Relaxed structures from a DFT study of an O vacancy near the interface of Al2O3 on In-terminated InP(001)

They can include metastable forms and reference structures, such as a clean host or a free molecule. Learned potentials proposed many of the starting structures, and made any amorphous part.

A periodic cell (Al58H2In56O97P48, charge +1, net moment 1 μB), relaxed in r2SCAN:
261
Lattice="11.8136 0 0 0 11.8136 0 0.3338 0.4991 31.6408" pbc="T T T"
In 6.493 5.729 0.013
In 0.536 0.139 0.089
O 7.912 10.841 0.123
In 9.011 3.058 0.164
In 2.792 3.318 0.226
In 11.517 6.311 0.185
In 6.084 0.04 0.427
In 8.948 9.234 0.945
In 2.961 9.089 1.015
P 4.542 4.768 1.538
P 7.426 1.782 1.697
P 10.306 4.655 1.703
P 1.568 1.73 1.823
P 1.373 7.415 1.848
P 7.328 7.495 1.78
P 10.669 10.792 1.869
P 4.569 10.652 2.042
In 5.908 3.282 3.136
In 8.977 0.317 3.201
In 11.839 3.206 3.187
In 3.078 6.073 3.215
In 8.861 6.097 3.258
In 0.065 9.115 3.319
In 2.99 0.341 3.387
In 5.987 9 3.374
P 4.553 1.792 4.741
P 10.377 1.788 4.742
P 1.556 4.63 4.687
P 7.389 4.646 4.733
P 10.373 7.589 4.713
P 7.514 10.582 4.681
P 4.427 7.591 4.777
P 1.567 10.569 4.787
In 6.008 0.234 6.165
In 11.848 0.257 6.174
In 3.011 3.193 6.213
In 8.889 3.213 6.221
In 0.082 6.13 6.162
In 5.951 6.133 6.216
In 8.935 9.095 6.193
In 3.012 9.106 6.267
P 1.525 1.706 7.669
P 7.443 1.708 7.691
P 4.476 4.668 7.691
P 10.397 4.683 7.669
P 1.515 7.615 7.688
P 7.434 7.635 7.665
P 4.517 10.597 7.682
P 10.395 10.583 7.664
In 3.003 0.239 9.145
In 8.925 0.23 9.148
In 5.959 3.193 9.146
In 11.853 3.176 9.135
In 3.004 6.145 9.144
In 8.921 6.168 9.133
In 11.85 9.105 9.142
In 5.963 9.096 9.155
P 4.47 1.73 10.617
P 10.389 1.703 10.643
P 1.51 4.675 10.596
P 7.437 4.693 10.609
P 4.495 7.594 10.629
P 10.384 7.636 10.635
P 1.504 10.581 10.625
P 7.449 10.567 10.623
In 2.963 9.054 12.043
In 11.849 0.221 12.139
In 5.977 0.258 12.052
In 2.996 3.23 12.061
In 8.909 3.217 12.07
In 5.98 6.142 12.132
In 11.856 6.131 12.077
In 8.891 9.085 12.112
P 4.471 10.541 13.432
P 1.51 1.791 13.547
P 7.382 1.804 13.54
P 4.481 4.651 13.595
P 10.377 4.682 13.574
P 1.541 7.56 13.579
P 7.468 7.595 13.643
P 10.34 10.551 13.621
In 3.1 0.309 14.844
In 8.841 0.33 14.979
In 11.753 8.908 15.019
In 5.931 9.152 14.961
In 5.843 3.132 15.136
In 11.9 3.29 15.059
In 3.036 6.11 15.085
In 8.916 6.062 15.14
P 1.527 10.584 16.141
P 7.255 10.768 16.415
P 10.328 1.843 16.472
P 4.598 7.603 16.518
P 4.606 1.392 16.554
P 7.389 4.587 16.624
P 1.559 4.691 16.645
P 10.421 7.453 16.702
In 11.611 11.77 17.458
In 2.977 9.131 17.59
In 8.846 9.254 17.568
In 2.928 2.8 17.743
In 6.394 6.479 17.981
In 8.85 3.109 18.155
In 0.384 6.265 18.365
O 1.36 8.082 18.439
O 10.151 10.73 18.438
In 6.353 11.942 18.6
O 7.436 8.103 18.682
O 7.91 1.507 19.153
O 4.42 3.236 19.155
H 9.725 4.138 19.238
O 2.507 10.301 19.311
O 3.314 5.946 19.661
O 7.862 10.582 19.665
O 4.544 0.529 19.818
O 5.219 9.732 19.829
O 0.547 4.689 19.911
Al 1.235 9.125 19.851
Al 4.543 4.774 19.959
O 6.016 5.783 19.955
Al 6.858 9.166 19.998
Al 9.719 10.66 20.179
Al 1.064 3.058 20.283
Al 3.889 10.751 20.333
O 11.588 9.876 20.44
O 11.671 7.163 20.614
Al 4.456 2.16 20.717
Al 8.039 1.443 20.941
O 11.429 2.366 20.983
O 6.291 2.158 21.125
Al 3.03 6.809 21.117
O 2.253 8.36 21.12
O 9.728 0.372 21.236
O 2.546 2.899 21.186
Al 0.346 5.672 21.369
O 9.37 9.383 21.363
O 7.017 8.128 21.451
O 4.715 3.965 21.562
Al 6.098 6.622 21.553
Al 10.943 8.506 21.596
O 8.572 3.051 21.682
O 3.13 10.641 22.023
Al 10.272 3.315 22.099
Al 6.669 3.649 22.131
O 2.023 5.652 22.094
Al 11.298 0.899 22.175
O 4.452 6.834 22.154
O 7.417 12.017 22.157
O 4.284 1.157 22.347
O 10.888 4.945 22.38
O 1.225 0.873 22.648
Al 3.034 4.079 22.56
O 6.876 5.389 22.562
Al 8.385 8.491 22.635
O 9.873 7.448 22.706
Al 2.133 9.243 22.678
Al 5.979 1.052 22.806
O 0.325 9.01 22.864
Al 2.873 12.105 23.033
Al 8.914 11.493 23.107
O 10.918 2.263 23.4
O 10.781 11.428 23.363
O 6.493 2.652 23.576
Al 10.208 6.06 23.703
O 1.591 3.714 23.758
O 2.889 8.108 23.824
O 8.53 9.912 23.802
O 4.109 4.718 23.859
Al 3.782 6.541 23.979
O 7.585 7.656 24.039
Al 1.168 2.023 24.07
Al 11.79 10.219 24.116
O 8.793 1.108 24.202
Al 7.191 5.975 24.256
O 1.807 10.36 24.315
O 8.899 5.155 24.434
O 6.142 0.392 24.566
O 2.816 1.244 24.567
O 11.706 6.334 24.622
Al 7.275 1.73 24.839
Al 1.163 5.086 24.889
O 5.289 6.788 24.866
Al 10.252 1.628 25.157
Al 8.182 8.907 25.28
Al 2.42 8.972 25.299
O 12.05 1.424 25.427
Al 4.997 4.571 25.394
O 6.749 4.73 25.431
O 2.601 5.93 25.395
O 10.967 9.543 25.495
O 6.36 9.534 25.556
O 9.449 7.538 25.743
Al 8.483 4.119 25.911
Al 11.372 7.745 25.905
O 10.194 3.313 25.976
Al 5.414 8.133 26.048
Al 3.711 1.39 26.108
O 4.609 2.961 26.128
Al 6.076 11.202 26.053
O 7.801 2.49 26.275
O 1.25 8.301 26.405
O 3.748 8.717 26.401
O 9.72 0.453 26.518
O 1.038 4.244 26.459
O 4.561 11.776 26.729
O 8.573 9.692 26.887
Al 10.244 10.504 26.942
Al 0.746 0.965 27.031
O 4.492 5.315 27.029
Al 2.617 5.063 27.171
O 11.101 6.519 27.223
O 6.56 7.434 27.248
O 2.389 1.431 27.318
Al 11.397 3.588 27.263
Al 9.336 6.627 27.253
O 12.068 11.162 27.259
O 8.653 5.031 27.449
O 6.933 12.065 27.39
Al 8.409 1.274 27.621
Al 2.606 8.061 27.787
Al 4.828 3.627 27.9
O 11.522 1.987 28.054
O 1.925 6.401 28.126
Al 5.558 6.316 28.29
Al 7.644 8.842 28.256
O 3.087 3.771 28.386
O 10.802 9.434 28.452
Al 5.392 12.118 28.535
O 4.897 2.035 28.59
Al 12.089 6.125 28.595
O 4.153 7.514 28.587
O 6.065 9.683 28.595
O 6.167 4.613 28.655
O 8.847 7.468 28.66
O 8.574 2.666 28.78
O 11.674 4.421 28.838
Al 0.417 10.357 28.799
Al 7.896 4.248 28.928
O 2.007 9.506 28.874
Al 3.08 1.907 28.96
O 9.222 12.107 29.046
O 3.693 11.929 29.338
Al 10.664 1.219 29.442
Al 5.181 8.553 29.581
Al 10 8.397 29.698
O 11.477 7.122 29.825
O 8.453 9.53 29.761
O 6.162 7.107 29.925
O 11.804 11.71 29.912
Al 3.032 10.492 29.987
Al 8.058 11.199 30.015
O 6.46 12.012 30.014
O 1.745 2.143 30.148
Al 0.581 3.488 30.197
O 8.147 4.843 30.62
O 10.923 2.482 30.742
O 4.193 9.376 30.73
H 4.293 2.975 30.864
O 1.304 4.745 31.195
O 10.364 8.443 31.448
O 2.123 10.831 31.442

A periodic cell (Al58H2In56O97P48, charge +1, net moment 1 μB), relaxed in r2SCAN:
261
Lattice="11.8136 0 0 0 11.8136 0 0.3338 0.4991 31.6408" pbc="T T T"
In 6.502 5.703 0.024
In 0.517 0.135 0.089
O 7.907 10.85 0.111
In 9.018 3.052 0.174
In 2.782 3.304 0.216
In 11.526 6.302 0.184
In 6.08 0.049 0.413
In 8.941 9.234 0.92
In 2.953 9.103 1.032
P 4.533 4.761 1.527
P 7.417 1.787 1.695
P 10.304 4.66 1.704
P 1.555 1.732 1.82
P 1.369 7.42 1.849
P 7.324 7.499 1.768
P 10.654 10.796 1.86
P 4.569 10.668 2.039
In 5.901 3.29 3.13
In 8.971 0.326 3.192
In 11.838 3.216 3.184
In 3.081 6.079 3.202
In 8.859 6.113 3.251
In 0.056 9.126 3.308
In 2.987 0.355 3.38
In 5.987 9.01 3.361
P 4.544 1.809 4.734
P 10.369 1.803 4.73
P 1.555 4.645 4.675
P 7.381 4.663 4.719
P 10.365 7.609 4.704
P 7.509 10.597 4.67
P 4.422 7.606 4.762
P 1.557 10.585 4.774
In 6.006 0.254 6.149
In 0.083 6.155 6.141
In 11.845 0.28 6.162
In 3.007 3.214 6.205
In 8.885 3.236 6.204
In 5.947 6.154 6.203
In 3.005 9.123 6.248
In 8.932 9.121 6.185
P 10.395 4.715 7.64
P 7.424 7.662 7.646
P 1.515 1.736 7.657
P 7.436 1.736 7.671
P 4.469 4.693 7.678
P 1.505 7.641 7.671
P 4.505 10.623 7.654
P 10.389 10.616 7.651
In 2.999 0.265 9.123
In 8.925 0.273 9.134
In 5.959 3.222 9.132
In 11.847 3.221 9.118
In 2.995 6.173 9.127
In 8.926 6.201 9.105
In 5.951 9.13 9.13
In 11.844 9.139 9.127
P 4.462 1.759 10.59
P 10.374 1.767 10.622
P 1.497 4.717 10.586
P 7.449 4.727 10.574
P 4.478 7.634 10.597
P 10.367 7.679 10.612
P 1.5 10.617 10.602
P 7.433 10.612 10.587
In 5.978 0.304 12.036
In 2.986 3.254 12.038
In 2.952 9.088 12.029
In 11.847 0.284 12.096
In 8.906 3.275 12.082
In 5.992 6.187 12.074
In 11.847 6.193 12.065
In 8.866 9.132 12.087
P 4.491 10.561 13.4
P 1.502 1.825 13.53
P 7.364 1.853 13.529
P 4.509 4.685 13.512
P 10.302 10.646 13.544
P 10.355 4.778 13.573
P 1.499 7.644 13.57
P 7.426 7.654 13.609
In 3.094 0.298 14.803
In 8.833 0.378 14.98
In 11.85 3.336 15.034
In 3.049 6.15 14.969
In 11.672 9.029 14.99
In 5.928 9.2 14.994
In 5.846 3.211 15.125
In 8.921 6.205 15.155
P 1.466 10.681 16.119
P 10.313 1.885 16.436
P 7.217 10.855 16.434
P 4.572 1.451 16.502
P 1.871 4.438 16.456
P 4.52 7.638 16.489
P 7.409 4.624 16.601
P 10.363 7.661 16.666
In 2.824 9.146 17.514
In 11.819 12.068 17.615
In 8.894 9.462 17.692
In 6.344 6.489 17.911
In 2.748 2.318 18.037
In 8.79 3.034 18.134
In 1.437 5.855 18.408
O 1.365 7.892 18.429
O 10.366 10.959 18.491
In 6.049 12.08 18.509
O 7.277 8.155 18.563
O 7.792 1.393 19.114
O 4.338 3.214 19.169
H 9.603 3.99 19.321
O 2.468 10.113 19.344
O 8.228 10.298 19.598
O 3.255 5.924 19.687
O 4.199 0.64 19.751
O 5.401 10.137 19.815
O 5.952 5.818 19.92
Al 1.151 8.836 19.916
Al 6.908 9.203 19.942
O 0.655 4.642 19.966
Al 4.546 4.735 19.95
Al 9.91 10.649 20.22
Al 1.102 2.953 20.293
Al 3.796 10.789 20.312
O 11.564 9.765 20.453
Al 4.375 2.173 20.779
O 11.837 7.261 20.797
Al 8.027 1.375 20.904
O 11.434 2.37 21.005
O 6.249 2.095 21.102
O 9.766 0.398 21.237
Al 3.073 6.783 21.214
O 2.344 8.331 21.172
O 2.559 2.875 21.277
Al 0.374 5.671 21.384
O 7.064 8.154 21.407
Al 6.155 6.618 21.531
O 8.545 3.007 21.647
O 4.726 3.967 21.567
Al 10.957 8.539 21.743
O 9.463 9.632 21.7
O 3.111 10.643 22.022
Al 10.25 3.302 22.077
Al 6.688 3.594 22.106
O 2.061 5.633 22.144
O 7.42 11.924 22.085
Al 11.294 0.919 22.21
O 4.519 6.821 22.174
O 10.872 4.944 22.339
O 4.296 1.101 22.361
O 6.913 5.354 22.521
Al 3.03 4.061 22.616
O 1.227 0.875 22.67
O 9.831 7.441 22.7
Al 8.366 8.533 22.702
Al 2.169 9.241 22.704
Al 5.999 0.983 22.773
O 0.376 9.036 22.945
Al 8.964 11.355 23.016
Al 2.87 12.092 23.066
O 10.904 2.283 23.411
O 10.823 11.433 23.396
O 6.518 2.592 23.543
Al 10.207 6.039 23.674
O 1.575 3.719 23.792
O 4.117 4.704 23.884
O 2.922 8.106 23.855
O 8.46 9.909 23.923
Al 3.776 6.521 24.024
O 7.543 7.624 24.04
O 8.811 1.022 24.133
Al 1.168 2.026 24.09
Al 7.227 5.924 24.226
Al 11.839 10.259 24.183
O 8.916 5.121 24.415
O 1.866 10.386 24.362
O 6.154 12.151 24.538
O 2.821 1.273 24.574
O 11.691 6.329 24.611
Al 7.316 1.657 24.784
Al 1.142 5.082 24.914
O 5.263 6.743 24.929
Al 10.239 1.576 25.122
Al 8.131 8.874 25.336
Al 2.432 8.966 25.331
O 12.043 1.389 25.424
Al 5.01 4.592 25.423
O 6.765 4.705 25.416
O 2.588 5.915 25.416
O 10.965 9.533 25.511
O 6.323 9.493 25.602
O 9.418 7.522 25.754
Al 8.489 4.076 25.9
Al 11.356 7.74 25.907
O 10.189 3.274 25.969
Al 6.064 11.182 26.039
Al 3.711 1.401 26.115
O 4.604 2.973 26.146
Al 5.392 8.093 26.099
O 7.809 2.436 26.225
O 1.242 8.285 26.409
O 9.707 0.42 26.503
O 1.02 4.233 26.479
O 3.737 8.695 26.451
O 4.553 11.773 26.716
O 8.554 9.659 26.933
Al 0.737 0.946 27.033
Al 10.22 10.48 26.953
O 4.484 5.308 27.065
Al 2.608 5.044 27.189
O 11.088 6.507 27.218
O 2.378 1.423 27.319
Al 11.375 3.56 27.263
Al 9.32 6.604 27.26
O 6.553 7.406 27.288
O 12.06 11.144 27.268
O 8.649 4.999 27.439
O 6.919 12.035 27.386
Al 8.399 1.241 27.596
Al 2.59 8.04 27.816
Al 4.818 3.613 27.916
O 11.511 1.963 28.058
O 1.909 6.381 28.14
Al 5.547 6.293 28.329
Al 7.632 8.807 28.295
O 3.075 3.754 28.404
O 10.792 9.412 28.461
Al 5.381 12.101 28.527
O 4.883 2.016 28.594
Al 12.069 6.101 28.592
O 4.137 7.49 28.626
O 6.063 9.657 28.637
O 6.164 4.589 28.674
O 8.843 7.434 28.683
O 8.563 2.635 28.754
O 11.646 4.4 28.838
Al 0.402 10.341 28.809
Al 7.896 4.22 28.924
O 1.989 9.485 28.895
Al 3.068 1.886 28.962
O 9.21 12.074 29.029
O 3.681 11.907 29.33
Al 10.642 1.198 29.439
Al 5.167 8.533 29.614
Al 10.002 8.372 29.708
O 11.464 7.095 29.827
O 8.452 9.501 29.795
O 11.784 11.693 29.919
O 6.153 7.088 29.952
Al 3.019 10.478 29.997
Al 8.041 11.177 30.006
O 6.449 12.002 30.007
O 1.733 2.125 30.151
Al 0.566 3.469 30.192
O 8.152 4.819 30.616
O 10.908 2.463 30.741
O 4.176 9.365 30.751
H 4.29 2.95 30.872
O 1.292 4.728 31.188
O 10.384 8.438 31.454
O 2.116 10.836 31.45

A periodic cell (Al58H2In56O97P48, charge -2), relaxed in r2SCAN:
261
Lattice="11.8136 0 0 0 11.8136 0 0.3338 0.4991 31.6408" pbc="T T T"
In 6.516 5.685 0.02
In 0.505 0.148 0.081
O 7.882 10.848 0.091
In 9.024 3.05 0.166
In 2.779 3.305 0.224
In 11.524 6.299 0.185
In 6.069 0.067 0.395
In 8.923 9.236 0.897
In 2.944 9.123 1.031
P 4.518 4.778 1.525
P 7.406 1.799 1.684
P 10.292 4.665 1.704
P 1.535 1.74 1.819
P 1.358 7.437 1.84
P 7.308 7.51 1.763
P 10.633 10.801 1.846
P 4.561 10.689 2.034
In 5.884 3.302 3.129
In 8.952 0.33 3.193
In 11.823 3.224 3.197
In 3.06 6.089 3.208
In 8.841 6.125 3.252
In 0.034 9.137 3.307
In 2.97 0.365 3.386
In 5.977 9.028 3.365
P 4.525 1.824 4.732
P 10.344 1.811 4.727
P 1.532 4.661 4.679
P 7.361 4.675 4.716
P 10.347 7.618 4.702
P 7.489 10.614 4.675
P 4.402 7.623 4.754
P 1.537 10.594 4.77
In 5.982 0.271 6.168
In 11.822 0.289 6.174
In 2.984 3.229 6.216
In 8.861 3.244 6.219
In 5.924 6.168 6.211
In 11.869 6.163 6.165
In 8.909 9.128 6.195
In 2.984 9.133 6.262
P 1.488 1.753 7.649
P 10.364 4.722 7.649
P 7.398 7.676 7.645
P 7.41 1.749 7.68
P 4.444 4.711 7.676
P 1.482 7.651 7.675
P 4.479 10.639 7.656
P 10.363 10.622 7.65
In 2.965 0.285 9.14
In 11.817 3.221 9.145
In 8.891 6.212 9.129
In 11.818 9.147 9.15
In 5.93 9.15 9.15
In 8.895 0.274 9.159
In 5.926 3.24 9.155
In 2.97 6.184 9.156
P 4.434 1.77 10.592
P 10.349 1.756 10.631
P 1.467 4.722 10.589
P 7.405 4.748 10.586
P 4.453 7.662 10.6
P 10.337 7.686 10.614
P 1.464 10.641 10.599
P 7.409 10.617 10.607
In 2.922 9.123 12.047
In 5.946 0.318 12.071
In 2.943 3.25 12.065
In 8.861 3.269 12.088
In 5.955 6.223 12.114
In 11.819 6.202 12.095
In 8.854 9.141 12.128
In 11.802 0.265 12.155
P 4.458 10.582 13.424
P 1.476 1.805 13.533
P 7.351 1.845 13.539
P 4.433 4.738 13.507
P 10.332 4.743 13.549
P 1.453 7.696 13.551
P 7.419 7.664 13.641
P 10.274 10.618 13.611
In 2.986 12.042 14.877
In 2.966 6.211 14.983
In 5.905 9.228 15.029
In 8.845 0.415 15.06
In 5.815 3.26 15.063
In 11.792 3.276 15.06
In 11.714 9.071 15.107
In 8.898 6.145 15.152
P 1.372 10.745 16.285
P 4.415 1.643 16.432
P 1.622 4.666 16.445
P 10.423 1.737 16.514
P 4.51 7.64 16.483
P 7.194 10.879 16.467
P 7.367 4.62 16.587
P 10.339 7.56 16.718
In 2.793 9.128 17.512
In 8.825 9.456 17.725
In 6.308 6.486 17.935
In 2.719 2.76 17.962
In 8.9 3.056 18.026
In 0.383 6.113 18.086
In 11.969 0.298 18.284
In 5.995 0.661 18.27
O 1.333 7.906 18.455
O 10.313 10.763 18.479
O 7.306 8.11 18.605
O 7.818 1.494 19.061
O 4.566 3.146 19.148
H 9.626 4.127 19.19
O 2.466 10.1 19.365
O 3.452 5.882 19.655
O 8.133 10.305 19.691
O 4.404 0.503 19.776
O 0.565 4.73 19.832
Al 4.665 4.69 19.936
Al 1.162 8.871 19.915
O 6.115 5.731 19.953
Al 6.866 9.145 19.992
O 5.231 9.675 20.042
Al 1.129 3.022 20.118
Al 9.86 10.61 20.205
Al 3.85 10.673 20.323
O 11.581 9.787 20.514
Al 4.418 2.121 20.722
O 11.752 7.266 20.77
Al 8.054 1.371 20.852
O 11.492 2.438 20.984
O 6.297 2.063 21.105
Al 3.136 6.76 21.09
O 9.789 0.404 21.188
O 2.578 2.901 21.195
O 2.313 8.278 21.178
Al 0.406 5.683 21.296
Al 6.186 6.594 21.529
O 7.146 8.086 21.451
O 8.586 3.011 21.62
O 4.786 3.927 21.57
O 9.471 9.653 21.748
Al 10.965 8.551 21.758
Al 10.299 3.314 22.028
O 3.104 10.624 22.043
Al 11.337 0.925 22.111
Al 6.704 3.589 22.076
O 2.087 5.631 22.065
O 7.466 11.93 22.087
O 4.539 6.827 22.168
O 4.316 1.107 22.341
O 10.919 4.956 22.319
Al 3.055 4.063 22.536
O 6.941 5.34 22.546
O 1.249 0.878 22.636
Al 6.031 0.99 22.723
O 9.846 7.455 22.748
Al 8.376 8.525 22.729
Al 2.178 9.21 22.687
O 0.388 9.004 22.978
Al 8.999 11.334 22.981
Al 2.887 12.106 23.021
O 10.943 2.28 23.38
O 10.857 11.448 23.364
O 6.55 2.598 23.527
Al 10.263 6.019 23.639
O 1.595 3.726 23.762
O 4.113 4.717 23.848
Al 3.797 6.531 23.936
O 2.934 8.109 23.868
O 8.469 9.915 23.949
Al 1.156 2.036 24.028
O 8.842 1.01 24.124
O 7.544 7.623 24.092
Al 7.302 5.906 24.211
Al 11.854 10.266 24.17
O 8.97 5.125 24.424
O 1.855 10.385 24.401
O 2.827 1.281 24.543
O 6.17 12.158 24.52
O 11.712 6.325 24.623
Al 7.346 1.653 24.745
Al 1.171 5.072 24.886
O 5.227 6.726 24.948
Al 10.272 1.565 25.073
Al 2.431 8.966 25.331
O 12.066 1.399 25.402
Al 5.011 4.676 25.393
O 6.785 4.729 25.419
O 2.607 5.901 25.421
Al 8.137 8.88 25.351
O 10.978 9.544 25.511
O 6.318 9.503 25.619
O 9.431 7.545 25.785
Al 8.503 4.068 25.887
Al 11.363 7.739 25.897
O 10.196 3.257 25.959
Al 6.067 11.203 26.014
Al 3.717 1.44 26.068
O 4.595 3.027 26.125
Al 5.387 8.091 26.084
O 7.809 2.431 26.206
O 1.248 8.281 26.424
O 9.729 0.421 26.493
O 1.026 4.235 26.466
O 3.738 8.706 26.462
O 4.568 11.82 26.7
O 8.559 9.67 26.948
Al 10.232 10.482 26.939
Al 0.756 0.952 27.004
O 4.495 5.338 27.082
Al 11.388 3.556 27.241
Al 2.614 5.058 27.162
O 11.1 6.507 27.22
O 2.393 1.442 27.294
Al 9.336 6.602 27.262
O 6.548 7.423 27.297
O 12.076 11.155 27.27
O 8.669 4.994 27.431
O 6.928 12.034 27.38
Al 8.413 1.239 27.564
Al 2.596 8.045 27.814
Al 4.824 3.639 27.887
O 11.531 1.963 28.047
O 1.922 6.382 28.146
Al 5.547 6.305 28.334
Al 7.641 8.804 28.297
O 3.079 3.77 28.392
O 10.807 9.412 28.46
Al 5.386 12.138 28.498
O 4.892 2.047 28.583
Al 12.082 6.097 28.586
O 4.137 7.508 28.647
O 8.581 2.629 28.731
O 6.179 4.596 28.667
O 8.849 7.428 28.688
O 6.092 9.664 28.679
O 11.652 4.396 28.825
Al 0.411 10.35 28.804
Al 3.074 1.909 28.934
Al 7.908 4.213 28.904
O 1.998 9.497 28.902
O 9.21 12.072 29.018
O 3.691 11.924 29.309
Al 10.642 1.2 29.415
Al 5.176 8.54 29.63
Al 10.014 8.372 29.703
O 11.47 7.087 29.826
O 8.473 9.502 29.799
O 11.78 11.697 29.917
O 6.152 7.087 29.963
Al 3.032 10.5 29.989
Al 8.026 11.176 29.981
O 6.446 12.032 29.988
O 1.745 2.131 30.136
Al 0.573 3.468 30.174
O 8.175 4.81 30.594
O 10.916 2.459 30.728
O 4.183 9.387 30.757
H 4.293 2.939 30.894
O 1.29 4.725 31.18
O 2.126 10.866 31.44
O 10.391 8.439 31.451
